Calculated properties

r²SCAN predicts that LaSeO3F in P-1, triclinic (-3% [001] uniaxial strain) has a static dielectric constant of 8.8.
GGA-PBEsol gives Ca3SeO6 in R-3, rhombohedral a static dielectric constant of 15.4.
r²SCAN+D3(BJ) predicts that MgPdO3 in P6322 has a static dielectric constant of 11.7.
r²SCAN gives Sr2LaTaO6 in R-3 a static dielectric constant of 43.8. Experimentally, Sr(La0.5Ta0.5)O3 (alloy, P21/c) has a static permittivity of 27.1 (ceramic, at 8.4 GHz).
r²SCAN gives CuScS2 in I-42d (+3.38% shear strain between [001] and [110]) a static dielectric constant of 10.4.
r²SCAN gives K4AuBr2Cl in P2/m, monoclinic a static dielectric constant of 5.2.
r²SCAN gives BaMgOS in P6_3mc, hexagonal a static dielectric constant of 9.2.
r²SCAN+D3(BJ) gives LaScO3 in P-6m2, hexagonal a static dielectric constant of 15.8. As measured, LaScO3 (Pnma) has a static permittivity of 30 (298 K).
GGA-PBEsol predicts that Ba4As2HBr in R-3m, rhombohedral (+3% biaxial strain parallel to (0001), zero out-of-plane strain) (remark: doubtful) has a static dielectric constant of 25.2.
GGA-PBEsol predicts that NaIO3 in R3c, rhombohedral has a static dielectric constant of 8.7.
GGA-PBEsol predicts that Cd2Mg2SSe3 in Amm2, orthorhombic has a static dielectric constant of 8.7.
r²SCAN predicts that 10H-SiC in P3m1 (-0.5% biaxial strain in the (10-10) plane) has a static dielectric constant of 9.9. In the lab, unstrained SiC (hexagonal, P63mc) shows a static permittivity of 9.66.
GGA-PBEsol predicts that NiAs-type MgTe (under +3% shear between [1-100] and [11-20]) has a static dielectric constant of 19.0. As measured, unstrained MgTe (β, wurtzite, P63mc) has a static permittivity of 6.1.
r²SCAN predicts that Na3H2F in I4/mmm, tetragonal has a static dielectric constant of 6.9.
GGA-PBEsol predicts that Mg2SeTe in P4/mmm, tetragonal (remark: doubtful) has a static dielectric constant of 48.8.
r²SCAN+D3(BJ) predicts that RbSrCO3F in P-6m2, hexagonal has a static dielectric constant of 6.7.